First-principles data

orthorhombic SnSe (space group Pnma), applied [001]–[100] shear of +3.6%
functional: rVV10
lowest optical phonon at the zone centre (negative if imaginary): 23.20 cm⁻¹